DFT results

r²SCAN+rVV10 predicts that Mn2VSe6 [C2/m, no. 12] has a stiffness coefficient c44 of 22.1 GPa, a stiffness coefficient c55 of 21.5 GPa, a stiffness coefficient c66 of 17.2 GPa, a stiffness coefficient c15 of 12.1 GPa, a stiffness coefficient c25 of 4.1 GPa and a stiffness coefficient c35 of 18.4 GPa.